First-principles data

When HfCuGa in P63mc is calculated with r2SCAN meta-GGA, the imaginary part of the dielectric constant due to interband transitions at 0.5 eV is 1.3, the imaginary part of the dielectric constant due to interband transitions at 0.75 eV is 28, the imaginary part of the dielectric constant due to interband transitions at 1 eV is 25, the imaginary part of the dielectric constant due to interband transitions at 1.25 eV is 22, the imaginary part of the dielectric constant due to interband transitions at 1.5 eV is 35 and the imaginary part of the dielectric constant due to interband transitions at 2 eV is 19.